Calculated properties

low-density a-InGaZnO₄ model with ρ = 5.24 g·cm⁻³, Zn atom (bonded to 3 O and 1 H; to 4 O without the defect; 1.78 Å from the defect) at interstitial H (charge -1; as H on metal; nearest metals Zn at 1.7 Å, Zn at 1.8 Å, Zn at 3.5 Å, Ga at 3.6 Å and In at 3.7 Å)
functional: HSE06 on r²SCAN geometries
remark: such values missed their lab check; a learned potential made the glass; usually not the lowest form at this charge; includes a lasting rearrangement of the glass
quadrupole coupling C_Q of ⁶⁷Zn: 27.2 MHz